First-principles data

SrMg2AuGa (I4mm) by DFT (r2SCAN) => width of hyperbolic range 0.00 eV, mean interband ε2 from 800 to 2500 nm 22